First-principles data

A gain peak (mostly the Si-H stretch of SiH bonded to three Si) in the infrared difference spectrum (after less before, reacting groups only, field normal to the surface, 20 cm-1 line width) of the step SiH2Cl2(g) → SiHCl2* + H* (at the two atoms of one dimer (bare Si and bare Si)) on clean, 2×1-reconstructed (001) face of silicon (cell area 2.4 nm²) was studied in r2SCAN+rVV10 (remark: the product may have lower forms), where its ν̃_harm equals 2164 cm^-1. The band of the skeletal bend at N bonded to two C and Hf (mixed with the skeletal bend at Hf bonded to three N and two O; the lower in wavenumber of 2 such; 2 modes per cell) at the reacting site after the step O-H* + Hf(NEtMe)4 → O-Hf(NEtMe)3* + HNEtMe on α-cristobalite SiO$_2$(101) slab bearing 4.9 single silanols (≡Si-OH) per square nanometer of surface (cell area 1.6 nm²) was studied in rev-vdW-DF2 (remark: such values missed their lab check in r2SCAN+rVV10; the product may have lower forms; less sure, as it couples to atoms that were held), where its ω$_{harm}$ (intensity-weighted mean) equals 419 cm^-1.